MgBi<sub>2</sub>O<sub>6</sub> (No. 136)
functional: rSCAN
remark: doubtful: it includes the strain energy of another functional's geometry
enthalpy of formation: -1.44 eV atom⁻¹

Rb<sub>3</sub>K<sub>2</sub>CuAsP (No. 166), ordered R-3m structure with 100% unlike-atom pairs
functional: HSE06
mean atomic volume: 32.4 Å3/atom

Pr2Ti2O5S2 (I4/mmm)
functional: PBEsol
enthalpy of formation: -2.97 eV atom⁻¹

B3Sb2As (P3m1)
functional: LDA
mean atomic volume: 16.0 Å3/atom

Sr<sub>2</sub>CaIrS<sub>6</sub> (No. 14)
functional: optB88-vdW
calculated E<sub>g</sub>: 0.00 eV

TiPt<sub>9</sub>Cu<sub>2</sub> (No. 139), ordered I4/mmm structure with 67% unlike-atom pairs
functional: BEEF-vdW
remark: doubtful: it includes the strain energy of another functional's geometry
energy relative to the P4/mmm ordering: 13.01 meV/atom

TaMnNi<sub>5</sub>Rh (No. 47), uniaxial strain ∥ [010]: +1.6%, transverse dimensions constant
functional: r²SCAN
mean distance to the closest neighbouring atom: 2.550 Å
minimum distance from Mn to its nearest neighbors: 2.583 Å
longest Mn bond length in the first coordination shell: 2.609 Å

Ge<sub>2</sub>Bi<sub>2</sub>Te<sub>5</sub> (No. 8), (100) plane strained biaxially by +1.6%
functional: MACE-MPA-0 (machine-learned potential)
energy difference ΔE with respect to the unstrained lattice: 3.425 meV/atom
average in-plane stress (σ<sub>xx</sub> + σ<sub>yy</sub>)/2 (tensile > 0): 0.984 GPa

SrCaPd2O6 (Amm2), -1.6% uniaxial strain along [010]
functional: TASK
remark: doubtful
effective mass of electrons: 1.53 mₑ

HgMn<sub>3</sub>Se<sub>3</sub>Te (No. 156)
functional: LDA
remark: not the ground state
calculated E<sub>g</sub>: 0.00 eV

Y<sub>3</sub>AsS (No. 11), at the lattice parameters of Sc<sub>3</sub>AsS
functional: HSE06
DOS within ~0.2 eV of E<sub>F</sub>: 0.446 states/eV per atom

tetragonal PbO, ε_[110] = -2%, uniaxial
functional: HSE06
calculated E<sub>g</sub>: 1.81 eV
lab value: unstrained PbO (α-PbO litharge, tetragonal, P4/nmm): band gap 1.92 eV

Na<sub>4</sub>CdAs<sub>2</sub> (No. 166)
functional: PBEsol
hole conductivity effective mass (directional harmonic mean): 0.611 mₑ

Pb2SbTe2Se (Pm)
functional: r2SCAN+rVV10
calculated density: 7.356 g/cc
mean distance to the closest neighbouring atom: 2.871 Å
lattice parameter a: 9.407 Å
b-axis lattice constant: 4.073 Å
length of lattice vector c: 10.37 Å
lattice parameter β (conventional cell): 98.41 °

CuAgSbO<sub>3</sub> (No. 7), at the lattice parameters of CuAgBiO<sub>3</sub>
functional: HSE12s+SOC
effective mass of electrons: 1.33 mₑ

VMo<sub>2</sub>Si<sub>3</sub>C<sub>6</sub> (No. 156), uniaxial strain ∥ [1-100]: +3%, transverse dimensions constant
functional: PBEsol
DOS within ~0.4 eV of E<sub>F</sub>: 0.327 states/eV per atom
energy difference ΔE with respect to the unstrained lattice: 11.05 meV/atom
axial stress under uniaxial loading (tensile positive): 10.37 GPa

MoPtGa (No. 65), ε_[100] = +1%, uniaxial
functional: MS-PBEl
DOS within ~0.2 eV of E<sub>F</sub>: 0.570 states/eV per atom

Cu4P6N12O (I-43m)
functional: HSE03
maximum spin magnetic moment on a single atom: 0.546 Bohr magnetons

BaSrSn<sub>2</sub>H<sub>12</sub> (No. 166)
functional: SevenNet-0 (machine-learned potential)
elastic stiffness constant C<sub>44</sub>: 8.02 GPa
ν<sub>VRH</sub>: 0.329
longitudinal acoustic velocity (polycrystalline average): 3.594 km s⁻¹
polycrystalline shear wave velocity: 1.816 km s⁻¹
Debye characteristic temperature from elastic data: 259.0 K

MgPd<sub>5</sub>Ga<sub>2</sub> (No. 139), at the lattice parameters of MgPd<sub>5</sub>Cd<sub>2</sub>
functional: r²SCAN
elastic stiffness constant C<sub>33</sub>: 108.6 GPa
elastic stiffness constant C<sub>44</sub>: 51.97 GPa
ν<sub>VRH</sub>: 0.345
longitudinal acoustic velocity (polycrystalline average): 3.864 km s⁻¹
polycrystalline shear wave velocity: 1.879 km s⁻¹
Debye characteristic temperature from elastic data: 249.0 K

In<sub>4</sub>AlPAs<sub>4</sub> (No. 8)
functional: PBEsol
enthalpy of formation: -0.24 eV atom⁻¹

KNaSr<sub>2</sub>Cl<sub>6</sub> (No. 146), ε_[11-20] = +0.75%, uniaxial
functional: HSE06
lattice parameter a: 7.449 Å
length of lattice vector c: 19.69 Å
calculated density: 2.357 g/cc
mean distance to the closest neighbouring atom: 2.896 Å
minimum distance from Sr to its nearest neighbors: 2.868 Å
longest Sr bond length in the first coordination shell: 2.939 Å

Fe<sub>5</sub>Si (No. 123)
functional: r²SCAN
incompressibility: 174 GPa

ZrTa<sub>2</sub>S<sub>2</sub>Se<sub>4</sub> (No. 156)
functional: r2SCAN+rVV10
DOS within ~0.2 eV of E<sub>F</sub>: 0.645 states/eV per atom

MgHf<sub>2</sub>B<sub>6</sub> (No. 191)
functional: LDA
mean atomic volume: 9.4 Å3/atom

Al<sub>2</sub>P<sub>4</sub>N<sub>3</sub>As<sub>3</sub> (No. 38)
functional: rVV10
remark: doubtful
DOS within ~0.4 eV of E<sub>F</sub>: 0.283 states/eV per atom

Co<sub>4</sub>SSe<sub>2</sub>Te (No. 21)
functional: r²SCAN
calculated density: 6.726 g/cc
mean distance to the closest neighbouring atom: 2.183 Å
lattice parameter a: 5.534 Å
b-axis lattice constant: 14.52 Å
length of lattice vector c: 10.20 Å
average Co-site bond length (4 nearest neighbors): 2.276 Å

WOF<sub>4</sub> (No. 15)
functional: rev-vdW-DF2
remark: doubtful: it includes the strain energy of another functional's geometry
enthalpy of formation: -2.58 eV atom⁻¹
lab value: WOF4 (C2/m): formation enthalpy -1414.5 kJ/mol, or -2.4434 eV/atom (298 K)

BeMg<sub>2</sub>Te<sub>3</sub> (No. 36)
functional: TASK
effective mass of electrons: 0.42 mₑ

Zr<sub>3</sub>B<sub>2</sub> (No. 127)
functional: v2-sregTM
DOS within ~0.2 eV of E<sub>F</sub>: 1.043 states/eV per atom

TiAlCo<sub>2</sub> (No. 123)
functional: SevenNet-l3i5 (machine-learned potential)
G<sub>H</sub>: 58.67 GPa
Young's modulus E in the Hill approximation: 159.8 GPa
elastic stiffness constant C<sub>11</sub>: 272.7 GPa
elastic stiffness constant C<sub>12</sub>: 131.9 GPa
elastic stiffness constant C<sub>13</sub>: 170.5 GPa
elastic stiffness constant C<sub>33</sub>: 239.1 GPa

CsCrTe<sub>2</sub> (No. 160), (0001) plane strained biaxially by +1%
functional: r²SCAN
hole conductivity effective mass (directional harmonic mean): 0.712 mₑ
maximum spin magnetic moment on a single atom: 3.431 Bohr magnetons
energy difference ΔE with respect to the unstrained lattice: 1.333 meV/atom
average in-plane stress (σ<sub>xx</sub> + σ<sub>yy</sub>)/2 (tensile > 0): 0.667 GPa